DFT results

Formula	Space group	Case	Functional	Remark	Result
In5S7	C2/m	(110) surface, 7.2 Å film	MS-B86bl	-	electron affinity χ 4.72 eV
Hf5In3	P63/mcm	neutral Hf vacancy (8-fold site), 32-atom cell, In-rich	TM	doubtful: it includes the strain energy of another functional's geometry	defect formation enthalpy ΔHf 2.13 eV
As2Ga2InSb	No. 44	(100)-oriented surface, film 4.2 angstroms in thickness	HSE03	-	calculated energy band gap 1.78 eV
CuIn2S2Se2	C2	-	HSE03	-	DOS near EF (about ±0.4 eV) 0.579 states/eV per atom
O3OsSr	No. 12	-	r²SCAN	-	E_form -1.98 eV per atom
C2GeNb4Sb	No. 187	(11-20)-oriented surface, film 6.5 angstroms in thickness	HSE	-	calculated energy band gap 0.00 eV
RuSe4W2	No. 2	(010)-oriented surface, film 13.2 angstroms in thickness	GGA-PBEsol	-	ionisation energy 4.83 eV
HfGa2-type Al2Ti	-	Mg-for-Al substitution (Mg_Al) (next to 8 Al and 4 Ti), site fraction 1/16	r²SCAN	-	ΔE_sub 0.93 eV
FeGaZr4	No. 124	neutral C at an interstitial site (C_i), 24 atoms/cell	rMS-RPBEl	-	DOS near EF (about ±0.4 eV) 1.077 states/eV per atom
AlCuSeTe	No. 9	(010)-oriented surface, film 12.2 angstroms in thickness	r²SCAN	-	ionisation energy 5.34 eV
AlCuPtRh	No. 216	Ni-for-Cu substitution (Ni_Cu), site fraction 1/8	PBEsol+DMFT	-	largest persistent d-electron local moment in the paramagnet 0.679 μB; maximum short-time (τ = 0) d-shell moment 1.131 μB
As2In5N3	No. 166	-	DFT-LDA	-	DOS near EF (about ±0.4 eV) 0.270 states/eV per atom
IrTe3Y4	No. 65	Lu-for-Y substitution (Lu_Y) (next to 2 Ir and 4 Te), site fraction 1/16	r²SCAN	-	DOS near EF (about ±0.4 eV) 0.613 states/eV per atom
MnO6PbTe	No. 149	-	DSH	not the ground state	calculated largest energy gap near the Fermi level 2.474 eV; calculated energy gap between occupied and unoccupied states 2.474 eV; largest atomic spin magnetic moment 3.020 μB
BaGa4Pd2Rh	No. 166	(11-20)-oriented surface, film 8.5 angstroms in thickness	GGA-PBEsol	-	E_surf 0.98 J/m^2
ScTiCu4Al2	P4/mmm	neutral Sc vacancy, 32-atom cell, from the pure elements	HSE	doubtful: it includes the strain energy of another functional's geometry	defect formation enthalpy ΔHf 2.55 eV